We ran r²SCAN on CdK4P2 in R-3m, rhombohedral and found that its total magnetic moment per atom is 0.00 μB per atom.